Calculated properties

- β-silicon nitride, O interstitial defect next to P replacing Si, charge -1: r²SCAN (remark: such values missed their lab check) ΔEB(N 1s) relative to the perfect crystal (initial state, mean of 3 atoms 1.7 Å from the defect centre) 0.14 eV, N 1s initial-state CLS (binding-energy scale, perfect-crystal reference) of one atom at a distance of 2.8 Å from the defect centre -0.48 eV, ΔEB(Si 2p) relative to the perfect crystal (initial state, mean of 4 atoms 2.8 Å from the defect centre) -0.24 eV, N 1s initial-state CLS (binding-energy scale, perfect-crystal reference) of one atom at a distance of 3.1 Å from the defect centre -2.75 eV, ΔEB(Si 2p) relative to the perfect crystal (initial state, mean of 2 atoms 3.1 Å from the defect centre) -0.10 eV, ΔEB(Si 2p) relative to the perfect crystal (initial state, mean of 2 atoms 3.6 Å from the defect centre) -0.33 eV
- wurtzite gallium nitride, O replacing N, charge +1: r²SCAN (remark: such values missed their lab check) ΔEB(N 1s) relative to the perfect crystal (initial state, mean of 11 atoms 3.2 Å from the defect centre) 0.49 eV
- h-boron nitride (#194), B on the N site, at the measured lattice, charge -2: r²SCAN (remark: such values missed their lab check) ΔEB(N 1s) relative to the perfect crystal (initial state, mean of 6 atoms 2.7 Å from the defect centre) -2.02 eV, ΔEB(N 1s) relative to the perfect crystal (initial state, mean of 3 atoms 2.8 Å from the defect centre) -2.43 eV
- 2H-aluminum nitride, Sb replacing N, charge 0: r²SCAN (remark: such values missed their lab check) mean N 1s BE shift vs. defect-free bulk in the initial-state approximation (3 atoms 3.2 Å from the defect centre, lower-valued of 2 groups at this distance) -0.25 eV, initial-state N 1s core-level binding energy shift relative to the pristine crystal, averaged over 6 atoms at 3.2 Å from the defect center (higher value of 2 inequivalent site types at that distance) -0.09 eV, N 1s initial-state CLS (binding-energy scale, perfect-crystal reference) of one atom at a distance of 3.3 Å from the defect centre -0.03 eV, N 1s initial-state CLS (binding-energy scale, perfect-crystal reference) of one atom at a distance of 4.8 Å from the defect centre 0.57 eV